rev-vdW-DF2 predicts that monoclinic LiTlBr2Cl2 (Cm) ((1,1) superlattice) has an electron effective mass of 0.36 mₑ.
MACE-MPA-0 (machine-learned potential) gives trigonal ordered Ba0.5Sr0.5AuAs (P-3m1) ((1,1) superlattice) a modulus of rigidity (Hill average) of 31.65 GPa, a Young's modulus (Voigt–Reuss–Hill average) of 79.09 GPa, a Γ-point frequency of the computational cell's topmost phonon branch of 143.8 1/cm, a ν_H of 0.249, an isotropic aggregate V_P of 3.455 km s⁻¹ and a transverse elastic wave velocity in the polycrystal of 1.996 km s⁻¹.
revM11 predicts that trigonal ordered Na0.5Li0.5ScS2 (P3m1) ((3,3) superlattice) has a calculated energy band gap of 7.89 eV.
hybrid DFT (HSE06) gives rhombohedral V2Ru3Ir3 (R-3m) ((2,2) superlattice) a V/N of 13.4 A^3/atom.